Calculated properties

We ran DFT-r2SCAN on tetragonal Co5Al4Ge(001) [P4/mmm, no. 123] and found that its surface energy γ is 1.67 J m-2.
We ran DFT-r2SCAN on monoclinic RbAg3Sb2(20-1) [C2/m, no. 12] and found that its surface energy γ is 0.39 J m-2.
We ran DFT-r2SCAN on triclinic Ca7Sc16RhSe32(101) [P-1, no. 2] (remark: perhaps lowered by a distortion) and found that its surface energy γ is 0.59 J m-2.
When chalcopyrite-type LiPN2(110) is calculated with DFT-r2SCAN, the surface energy γ is 2.08 J m-2.
When tetragonal ScNb4C4(110) [I4/m, no. 87] is calculated with DFT-r2SCAN, the surface energy γ is 2.36 J m-2.
We ran DFT-r2SCAN on hexagonal Al3BC3(10-10) [P6_3cm, no. 185] and found that its surface energy γ is 1.89 J m-2.
When orthorhombic ordered Cd0.75Zn0.25O(100) [Pmn2_1, no. 31] is calculated with DFT-r2SCAN, the surface energy γ is 0.98 J m-2.
We ran DFT-r2SCAN on luzonite-type In0.25Ga0.75N(210) (remark: may be polar) and found that its surface energy γ is 2.26 J m-2.